Simulation summary

PBEsol predicts that cubic NaMgNdHg in F-43m, no. 216 (ε = +2% along [001], all other strain components zero) (remark: not the ground state) has a net moment of 1.04 μB per atom.
PET-OMAD-S (machine-learned potential) predicts that Sc4AlN5 in R-3m has a lowest optical phonon at the zone centre (negative if imaginary) of 126.3 cm⁻¹.